DFT results

We ran HSE on hexagonal Sc$_2$NS in P6$_3$/mmc, #194 and found that its density of states within about 0.2 eV of the Fermi level is 0.331 states/eV per atom.
When tetragonal VPd$_2$Au in P4/mmm, #123 (in the VPd$_2$Cu lattice) is calculated with GGA-PBEsol, the density of states within about 0.2 eV of the Fermi level is 0.817 states/eV per atom and the mean Fermi velocity is 3.886 10⁵ m/s.
When TaB in Cmcm (-0.8% biaxial strain in the (001) plane) is calculated with GGA-PBEsol, the density of states within about 0.2 eV of the Fermi level is 0.203 states/eV per atom, the mean Fermi velocity is 6.677 10⁵ m/s, the energy relative to the unstrained cell is 2.804 meV/atom and the mean in-plane stress, positive in tension is -5.260 GPa.
When orthorhombic Nb$_3$TiC$_4$ in Cmmm, #65 is calculated with HSE, the density of states within about 0.2 eV of the Fermi level is 0.293 states/eV per atom.
We ran MS2 on AlB2-type TaB$_2$ in P6/mmm, #191 (under uniaxial strain of -1% in the [11$\bar{2}$0] direction) and found that its density of states within about 0.2 eV of the Fermi level is 0.335 states/eV per atom and its mean Fermi velocity is 8.869 10⁵ m/s.
When tetragonal Ti$_4$GaSi in I422, #97 is calculated with MS2, the density of states within about 0.2 eV of the Fermi level is 0.781 states/eV per atom.
We ran LDA on tetragonal Ir$_2$CoNi in I$\bar{4}$m2, #119 and found that its density of states within about 0.2 eV of the Fermi level is 1.181 states/eV per atom and its mean Fermi velocity is 3.367 10⁵ m/s.
We ran GGA-PBEsol on tetragonal CdYSn$_2$ in P4/mmm, #123 and found that its density of states within about 0.2 eV of the Fermi level is 0.425 states/eV per atom, its mean Fermi velocity is 7.348 10⁵ m/s, its shear modulus (Hill average) is 25.22 GPa, its Young's modulus (Hill average) is 67.19 GPa, its elastic constant C11 is 88.92 GPa and its elastic constant C12 is 61.21 GPa.
We ran LDA on Pd3Zn in Pm-3m and found that its density of states within about 0.2 eV of the Fermi level is 0.987 states/eV per atom and its mean Fermi velocity is 3.732 10⁵ m/s.
When Ba2IrO4 in I4/mmm (-1% uniaxial strain along [110]) is calculated with r²SCAN, the density of states within about 0.2 eV of the Fermi level is 0.498 states/eV per atom, the energy relative to the unstrained cell is 0.852 meV/atom and the uniaxial stress, positive in tension is -1.793 GPa.
We ran r²SCAN on tetragonal Zr$_4$Cu in I4/mmm, #139 and found that its density of states within about 0.2 eV of the Fermi level is 0.860 states/eV per atom, its Drude plasma energy (mean over directions) is 3.478 eV, its Drude plasma energy (along c) is 2.626 eV, its resistivity times mean free path, ρλ (mean over directions) is 16.52 10⁻¹⁶ Ω m², its resistivity times mean free path, ρλ (in the basal plane) is 13.27 10⁻¹⁶ Ω m² and its resistivity times mean free path, ρλ (along c) is 32.48 10⁻¹⁶ Ω m².
When MgLaAg2 in Fm-3m is calculated with OFR2, the density of states within about 0.2 eV of the Fermi level is 0.902 states/eV per atom and the mean Fermi velocity is 4.116 10⁵ m/s.
When tetragonal MoO$_2$ is calculated with r²SCAN, the density of states within about 0.2 eV of the Fermi level is 0.207 states/eV per atom, the spin polarisation near the Fermi level is 100 % and the largest spin moment on one atom is 1.365 μB.
We ran HSE on cubic Au$_3$Zn in Pm$\bar{3}$m, #221 and found that its density of states within about 0.2 eV of the Fermi level is 0.252 states/eV per atom, its shear modulus (Hill average) is 24.22 GPa, its Young's modulus (Hill average) is 68.64 GPa, its elastic constant C11 is 155.5 GPa, its elastic constant C12 is 128.8 GPa and its elastic constant C44 is 36.11 GPa.
We ran r²SCAN on trigonal HfPt$_2$Se$_4$Te$_2$ in P$\bar{3}$m1, #164 (in the TiPt$_2$Se$_4$Te$_2$ lattice) (remark: doubtful) and found that its density of states within about 0.2 eV of the Fermi level is 0.257 states/eV per atom.
We ran HISS on orthorhombic Ca$_2$RhCuGa in Imm2, #44 (at 0.5 GPa) and found that its density of states within about 0.2 eV of the Fermi level is 0.350 states/eV per atom.
When cubic LuRu in Pm$\bar{3}$m, #221 is calculated with r²SCAN, the density of states within about 0.2 eV of the Fermi level is 0.903 states/eV per atom, the mean Fermi velocity is 5.450 10⁵ m/s, the Drude plasma energy (mean over directions) is 7.319 eV and the resistivity times mean free path, ρλ (mean over directions) is 7.043 10⁻¹⁶ Ω m².
We ran r2SCAN+SOC on tetragonal CaSc$_2$In$_3$ in P4/mmm, #123 and found that its density of states within about 0.2 eV of the Fermi level is 0.680 states/eV per atom.
We ran LDA (VWN) on trigonal MnTeF in P3m1, #156 (in the MnSeF lattice) and found that its density of states within about 0.2 eV of the Fermi level is 0.391 states/eV per atom, its mean Fermi velocity is 4.562 10⁵ m/s, its spin polarisation near the Fermi level is 43.49 % and its largest spin moment on one atom is 3.832 μB.
We ran SCAN on hexagonal SrCuSb in P$\bar{6}$m2, #187 and found that its density of states within about 0.2 eV of the Fermi level is 0.254 states/eV per atom and its mean Fermi velocity is 3.837 10⁵ m/s.
When rhombohedral ordered Sn$_{0.9}$Si$_{0.1}$ in R3m, #160 (+3% equibiaxial strain in (0001), other strain components zero) is calculated with LDA, the density of states within about 0.2 eV of the Fermi level is 0.092 states/eV per atom, the energy relative to the unstrained cell is 19.50 meV/atom and the mean in-plane stress, positive in tension is 2.957 GPa.
When Ti2WZn in Fm-3m is calculated with HSE, the density of states within about 0.2 eV of the Fermi level is 0.700 states/eV per atom and the mean Fermi velocity is 4.003 10⁵ m/s.
When orthorhombic FeIrSi$_8$ in Cmmm, #65 is calculated with r²SCAN, the density of states within about 0.2 eV of the Fermi level is 0.240 states/eV per atom, the shear modulus (Hill average) is 85.69 GPa, the Young's modulus (Hill average) is 216.0 GPa, the Poisson's ratio (Hill average) is 0.260, the longitudinal speed of sound in a polycrystal is 7.112 km/s and the transverse speed of sound in a polycrystal is 4.048 km/s.
When monoclinic Cr$_2$Ta$_2$C$_3$ in C2/m, #12 (+3% equibiaxial strain in (010), other strain components zero) is calculated with HSE, the density of states within about 0.2 eV of the Fermi level is 0.263 states/eV per atom, the energy relative to the unstrained cell is 38.11 meV/atom and the mean in-plane stress, positive in tension is 17.60 GPa.
When tetragonal Ca$_2$PtAuN in P4/mmm, #123 (in the Ca$_2$NiAuN lattice) is calculated with BLYP, the density of states within about 0.2 eV of the Fermi level is 0.335 states/eV per atom.
We ran HSE on orthorhombic Ir$_2$PdZn$_3$ in Cmmm, #65 and found that its density of states within about 0.2 eV of the Fermi level is 0.265 states/eV per atom.
When cubic MoZn$_7$ in Fm$\bar{3}$m, #225 is calculated with LDA, the density of states within about 0.2 eV of the Fermi level is 0.304 states/eV per atom.
When α-Zr in P6$_3$/mmc, #194 (+3% [11$\bar{2}$0]/[0001] shear strain) is calculated with r²SCAN, the density of states within about 0.2 eV of the Fermi level is 0.899 states/eV per atom, the mean Fermi velocity is 3.419 10⁵ m/s, the Drude plasma energy (mean over directions) is 4.013 eV, the resistivity times mean free path, ρλ (mean over directions) is 14.29 10⁻¹⁶ Ω m², the energy relative to the unstrained cell is 1.925 meV/atom and the shear stress is 0.909 GPa.
We ran r²SCAN on BaCaPtAl in R3m and found that its density of states within about 0.2 eV of the Fermi level is 0.967 states/eV per atom, its mean Fermi velocity is 3.380 10⁵ m/s, its Drude plasma energy (mean over directions) is 3.491 eV, its Drude plasma energy (in the basal plane) is 3.898 eV, its Drude plasma energy (along c) is 2.483 eV and its resistivity times mean free path, ρλ (mean over directions) is 16.76 10⁻¹⁶ Ω m².
When tetragonal BiCuOTe in P4/nmm, #129 is calculated with GGA-PBEsol, the density of states within about 0.2 eV of the Fermi level is 0.098 states/eV per atom, the shear modulus (Hill average) is 28.44 GPa, the Young's modulus (Hill average) is 76.06 GPa, the elastic constant C11 is 137.0 GPa, the elastic constant C12 is 58.49 GPa and the elastic constant C13 is 57.02 GPa.
When trigonal TiWVC$_3$ in P3m1, #156 (+1% (10$\bar{1}$0) biaxial strain) is calculated with HSE, the density of states within about 0.2 eV of the Fermi level is 0.356 states/eV per atom, the energy relative to the unstrained cell is 4.147 meV/atom and the mean in-plane stress, positive in tension is 6.772 GPa.
We ran r2SCAN+SOC on V2Cu in Fmmm (on the lattice of V2Pd) and found that its density of states within about 0.2 eV of the Fermi level is 0.974 states/eV per atom and its mean Fermi velocity is 3.000 10⁵ m/s.